| Compound | Space group | Functional | Result |
|---|---|---|---|
| quaternary Heusler MnCoNiSn | F-43m | r2SCAN | volume 13.8 Å³ per atom |
| trigonal Bi3OTe2 | P-3m1, #164 | r2SCAN+rVV10 | formation energy -0.34 eV per atom |